First-principles data

ZrNb2Te6 [C2/m] by r2SCAN+D3(BJ) -> formation energy per atom -0.7 eV/atom
VPd5As [No. 123], phosphorus on the arsenic site (P_As), 1/4 substitution by DFT (PBEsol) -> D(E) averaged from about 0.4 eV below to about 0.4 eV above EF 0.772 states/eV per atom, spin polarisation in the vicinity of the Fermi level 62.68 %, net spin magnetisation per cell 7.435 μ_B, largest local spin magnetic moment μ_spin 1.659 μ_B
CsBr3(010) surface [No. 62], 13.1 Å thick by r2SCAN+SOC -> calculated minimum vertical band gap 2.495 eV
ordered Cs0.5Rb0.5ZnP(11-20) surface [No. 164], 6.1 Å thick by DFT-LDA -> ionization potential 3.6 eV